With PBE, we obtain for SnGeSi4 in C222_1 (remark: doubtful: it includes the strain energy of another functional's geometry) a ΔH_mix relative to GeSi2 (I-4m2) and SnSi2 (I-4m2) of 6.303 meV per atom.